{"compound": "Pd8SnP2", "space_group": "C2/m", "method": "DFT (r2SCAN)", "ρλ product along the least favorable axis [×10⁻¹⁶ Ω m²]": 19.3}
{"compound": "TiMnCoGa", "space_group": "Pmmm", "method": "DFT (r2SCAN)", "ρλ product along the least favorable axis [×10⁻¹⁶ Ω m²]": 48.8}